DFT results

| formula | case | functional | remark | d_min(Pt–Pt) [Å] | max. Pt-Pt bond distance [Å] | surface–adsorbate Pt–C bond length [Å] |
|---|---|---|---|---|---|---|
| uncovered (111) face of platinum | surface Pt atom (bonded to 9 Pt, and to C of the adsorbate; 0.2 Å above the adsorbate-free surface's top heavy atom; one of 2 alike) beside the adsorbed product of the step Ru(dmbd)(CO)3 → Ru(dmbd)(CO)2* + CO* (dmbd = 2,3-dimethylbutadiene), coverage 0.94 per nm² | r2SCAN+rVV10 | the program warned about the relaxation's electronic state; the product may have lower forms | 2.77 | 2.93 | 2.01 |